Simulation summary

Compound, Space group, Method, Plasma frequency [eV], Rms Fermi velocity [×10⁵ m/s], Resistivity times mean free path [×10⁻¹⁶ Ω m²]
La3Ru4Ga4 intermetallic, "I-43m, No. 217", r2SCAN, 2.49, 2.66, 22.6